{"compound": "TiSb2", "space_group": "I4/mcm, no. 140", "system": "(101) surface plane, 8.8 Å film", "method": "MACE-MPA-0 (machine-learned potential)", "surface energy [J/m2]": 0.80}